hexagonal PtNbGe (P-6m2, no. 187)
functional: DFT (PBEsol)
D(E) averaged from about 0.2 eV below to about 0.2 eV above E_F: 0.714 states/eV per atom
average v_F: 3.608 10⁵ m/s
VRH shear modulus G: 68.56 GPa
E_Hill: 185.7 GPa
elastic stiffness constant C11: 328.2 GPa
elastic stiffness constant C12: 226.3 GPa

Al (Immm), Ir substituting for Al, 1 in 48
functional: r2SCAN meta-GGA
D(E) averaged from about 0.4 eV below to about 0.4 eV above E_F: 0.364 states/eV per atom

cubic Mg6Si2N (Fm-3m, no. 225), (111) face, film thickness 9.8 Å
functional: r2SCAN+rVV10
calculated lowest direct bandgap: 0.623 eV

MgCd2STe2 (P3m1)
functional: r2SCAN+D4
conduction-band effective mass: 0.17 m₀

rhombohedral Hf2MgC (R3m, no. 160), (11-20) face, film thickness 6.5 Å
functional: BEEF-vdW
D(E) averaged from about 0.2 eV below to about 0.2 eV above E_F: 0.686 states/eV per atom

monoclinic W4Se5Te3 (Cm, no. 8)
functional: r2SCAN+D3(BJ)
unit-cell parameter a: 27.77 Å
length of lattice vector b: 3.385 Å
c: 5.845 Å
interaxial angle β in the conventional cell: 101.0 °

rhombohedral MgCN2 (R-3m, no. 166), Ta-on-Mg substitution, 1/16 substitution
functional: HSE06 hybrid DFT
calculated largest energy gap near the Fermi level: 3.044 eV
calculated electronic gap between occupied and empty levels: 1.789 eV
total spin moment per cell: 3 μB
maximum site-projected spin moment: 1.866 μB

monoclinic In3Se2S2 (C2/m, no. 12)
functional: PET-OMat-S (machine-learned potential)
remark: without LO-TO splitting
ω_max(Γ): 212 cm⁻¹

monoclinic Sn4Ge2S3Te3 (Pm, no. 6), neutral Sn on the Te site (next to 6 Sn), 24-atom cell, chemical potentials of the pure elements
functional: r2SCAN meta-GGA
formation energy E_f: 1.40 eV

triclinic Sn5TeSe5 (P-1, no. 2)
functional: r2SCAN meta-GGA
D(E) averaged from about 0.4 eV below to about 0.4 eV above E_F: 0.397 states/eV per atom

rhombohedral LuKO2 (R-3m, no. 166), (11-20) face, film thickness 8.4 Å
functional: DFT (PBEsol)
specific surface energy: 1.25 J/m^2

trigonal Ga2Pd2ScY (P-3m1, no. 164)
functional: DFT (PBEsol)
V/N: 18.1 Å³ per atom

Fe2Pd (Fd-3m)
functional: MS2
D(E) averaged from about 0.4 eV below to about 0.4 eV above E_F: 0.672 states/eV per atom
spin polarization around the Fermi energy: -5.69 %
maximum site-projected spin moment: 2.515 μB

orthorhombic ZnSnSe2 (Pmmn, no. 59), neutral O interstitial, 32-atom supercell
functional: DFT (PBEsol)
remark: doubtful: the moment doesn't fit the electron count, so bands are partly filled on this k-mesh
calculated largest energy gap near the Fermi level: 0.207 eV
calculated electronic gap between occupied and empty levels: 0.000 eV

rhombohedral AlNiPtCo (R3m, no. 160), (11-20) face, film thickness 8.1 Å
functional: r2SCAN meta-GGA
electron work function: 4.51 eV

tetragonal MoNb (P4/nmm, no. 129), (100) face, film thickness 9.0 Å
functional: r2SCAN meta-GGA
electron work function: 4.42 eV

Ruddlesden-Popper Ni2K3F7, O-on-F substitution (site 3 of 3), 1/14 substitution
functional: r2SCAN+rVV10
remark: not the ground state
substitution energy: 3.13 eV

triclinic Al2Ga2In2N3AsP2 (P1, no. 1)
functional: DFT (PBEsol)
V/N: 16.9 Å³ per atom

stannite SnZnCu2S4
functional: r2SCAN0+SOC
calculated largest energy gap near the Fermi level: 2.052 eV
calculated electronic gap between occupied and empty levels: 2.052 eV

tetragonal Au2SiTe4 (I-42m, no. 121), (101) face, film thickness 15.6 Å
functional: DFT (PBEsol)
electron work function: 4.88 eV

Mo5CuAl2 (P-4m2)
functional: DFT (PBEsol)
D(E) averaged from about 0.4 eV below to about 0.4 eV above E_F: 0.632 states/eV per atom

orthorhombic SiSn (Pnnm, no. 58), (110) face, H-capped slab of thickness 9.8 Å
functional: LAK
calculated lowest direct bandgap: 1.648 eV

inverse perovskite Sr3GeO (Pnma, no. 62), (100) face, film thickness 7.1 Å
functional: r2SCAN+D3(BJ)-ATM
valence band maximum below the vacuum level: 2.00 eV

orthorhombic Ru2SrBaO6 (Imm2, no. 44)
functional: PBEsol+DMFT
maximum PM-phase persistent d-shell moment: 1.146 μB
largest instantaneous d-shell magnetic moment: 1.825 μB
quasiparticle mass renormalization: 2.389

monoclinic GaMnCa2O5 (Cm, no. 8), P-on-O substitution (next to 1 Ga), 1/20 substitution
functional: DFT-LDA
D(E) averaged from about 0.4 eV below to about 0.4 eV above E_F: 0.091 states/eV per atom
spin polarization around the Fermi energy: 93.89 %
total spin moment per cell: 15 μB
maximum site-projected spin moment: 3.846 μB

AcZn2VN4 (I-42m)
functional: SevenNet-0 (machine-learned potential)
remark: without LO-TO splitting
ω_max(Γ): 734 cm⁻¹

A15 AlNb3, Cr-on-Al substitution, 1/16 substitution
functional: SevenNet-0 (machine-learned potential)
substitution energy: 1.38 eV

trigonal HfY2N3 (P-3m1, no. 164)
functional: SevenNet-l3i5 (machine-learned potential)
formation energy: -1.76 eV/atom

rhombohedral Ga6InAs7 (R3, no. 146), Bi-on-As substitution (site 2 of 3), 1/14 substitution
functional: r2SCAN meta-GGA
substitution energy: 1.30 eV

orthorhombic GeSi2C2Sn (Pmm2, no. 25), B-on-C substitution (next to 4 Si), 1/8 substitution
functional: r2SCAN meta-GGA
D(E) averaged from about 0.4 eV below to about 0.4 eV above E_F: 0.140 states/eV per atom

orthorhombic Zn3Ir2Ca3 (Cmcm, no. 63), (001) face, film thickness 22.2 Å
functional: MGGAC
electron work function: 3.85 eV

chalcopyrite CuInSe2 (I-42d)
functional: DFT-LDA
bulk modulus K: 68 GPa
lab value: bulk modulus 62 GPa (chalcopyrite)